Calculated properties

Crystal	Symmetry	System	Theory	Result
Cu2Mo2S5	P-1, #2	-	r2SCAN+rVV10	energy above competing phases 29 meV/atom
Au3AsSe4	I-42m, #121	-	r2SCAN+D4	energy of formation 0.10 eV/atom
rhombohedral BiFeO3	R3c, #161	(0001) facet	r2SCAN+U	surface energy 1.06 J/m2
ZnBeWMoN4	P3m1, #156	-	r2SCAN	volume 9.6 Å³/atom